First-principles data

| Compound | Theory | Result |
|---|---|---|
| Y(0001) coating on Ti-terminated Ti5Si3(0001) | r²SCAN+rVV10 | ideal work of separation (W_sep) 2.67 J m-2; work of adhesion (capped at twice the metal surface energy) 2.42 J m-2; Young–Dupré contact angle 0 °; interfacial separation 1.81 Å |
| Pa-3 SrN2O6(100) deposited on I4/mmm Ba4Sb2O(001) | r²SCAN+rVV10 | separation work 0.49 J m-2; shortest distance across the interface 2.80 Å; interface dipole barrier 1.52 eV |